Computed values

formula	symmetry	functional	remark	result
tetragonal ordered Mg0.2Zn0.8Te	I-4m2	PBEsol	-	hole mass (harmonic mean over directions) 0.226 m_e; shear modulus (Hill average) 20.25 GPa; Young's modulus (Hill average) 53.12 GPa; elastic constant C11 80.23 GPa; elastic constant C12 22.27 GPa
orthorhombic Si3N2O3	Cmcm	r²SCAN	doubtful: it relaxed to a cell whose proportions differ from the given one's by over 8%	hole mass (harmonic mean over directions) 1.015 m_e; shear modulus (Hill average) 130.3 GPa; Young's modulus (Hill average) 327.4 GPa; Poisson's ratio (Hill average) 0.257; longitudinal speed of sound in a polycrystal 10.42 km/s
MgGa2Se4	P-42m	MS2	doubtful	hole mass (harmonic mean over directions) 0.856 m_e
monoclinic Na2In3Cl5	C2/m	BLYP	-	hole mass (harmonic mean over directions) 1.559 m_e
BaPtF6	R-3m	LDA	doubtful	hole mass (harmonic mean over directions) 6.589 m_e
monoclinic SrSF6	C2	WC	-	hole mass (harmonic mean over directions) 4.011 m_e
trigonal BaZnOTe	P3m1	r²SCAN	-	hole mass (harmonic mean over directions) 0.319 m_e
rhombohedral KBiSSe	R3m	LDA	doubtful	hole mass (harmonic mean over directions) 1.678 m_e
Ca2Sn3PbTe6	C2	LDA	-	hole mass (harmonic mean over directions) 0.090 m_e; energy of mixing from CaPb2Te3 and CaSn2Te3 in the Immm structure 0.231 meV/atom
monoclinic Ba2CaSnSe2S2	P2/m	PBEsol	doubtful	hole mass (harmonic mean over directions) 0.536 m_e
tetragonal ordered BeSe0.25Te0.75	P-4m2	r²SCAN	-	hole mass (harmonic mean over directions) 0.316 m_e
orthorhombic La2In2O2Se3S	Pmc21	LDA	-	hole mass (harmonic mean over directions) 1.401 m_e